Within vdW-DF-cx, tetragonal AuNi5 [#123] is found to have a magnetic moment per atom of 0.46 μ_B/atom.
tetragonal La3Ni2O6 [#139] (-1.2% (001) biaxial strain) was studied in GAM, where its calculated E_g equals 0.00 eV.